compound  symmetry  functional  result
Cu8Au4Ge  Pmm2, #25  r²SCAN  computed band gap 0.0 eV
B2 ZrPd  Pm-3m, #221  r²SCAN  interband ε2 (3 eV) 4.8; interband ε2 (5 eV) 12